Computed values

Crystal, Symmetry, Functional, Result
YRuZn, No. 74, DFT-r2SCAN, plasma frequency 4.29 eV; square root of the mean-square Fermi velocity 4.59 ×10⁵ m/s; ρ0 × λ 12.9 ×10⁻¹⁶ Ω m²; smallest intraband plasma frequency 4.12 eV; maximum plasma frequency 4.48 eV; ρ0λ along the best axis 11.5 ×10⁻¹⁶ Ω m²
Sr2AuIn7, P-4m2, DFT-r2SCAN, reflectivity (450 nm) 65 %; reflectivity (550 nm) 61 %; reflectivity (633 nm) 61 %; reflectivity (650 nm) 61 %
Na2UTe2O10, No. 12, DFT-r2SCAN, n(Te 5p) per atom summed over filled states 1.3; centroid of the occupied Te 5p PDOS (E_VBM = 0) -5.17 eV; n(O 2p) per atom summed over filled states 4.8; centroid of the occupied O 2p PDOS (E_VBM = 0) -2.22 eV
CsCl-type CeTe, -, r2SCAN+rVV10, "unsigned on-site spin magnetic moment (Ce, w/ SOC) 1.46 Bohr magnetons; net spin magnetisation including spin-orbit coupling 1.87 μB per formula unit"
Ti3P-type Ta3Si, -, DFT-r2SCAN, mean atoms-in-molecules (AIM) charge on Ta 0.53 e; mean atoms-in-molecules (AIM) charge on Si -1.58 e
C20H13BrO5, P-1, r2SCAN+rVV10, volume per atom 9.8 Å³/atom
KCaBO3, No. 194, DFT-r2SCAN, distance between the nearest boron and oxygen atoms 1.39 Å; distance between the nearest calcium and oxygen atoms 2.36 Å; distance between the nearest potassium and oxygen atoms 2.74 Å
Cu6CrO8, No. 225, r2SCAN+U, volume per atom 12.2 Å³/atom
RhPd2, No. 71, DFT-r2SCAN, magnetic moment at the Rh site 1.42 Bohr magnetons; magnetic moment at the Pd site 0.51 Bohr magnetons
Tl3PrPm2Te6, No. 12, r2SCAN+rVV10, formation enthalpy -1.25 eV atom⁻¹
Nb2WMn, P4/mmm, DFT-r2SCAN, ε2^inter(3 eV) 20; ε2^inter(5 eV) 17
BaBi4Cu3O12, No. 204, DFT-r2SCAN, formation enthalpy -1.18 eV atom⁻¹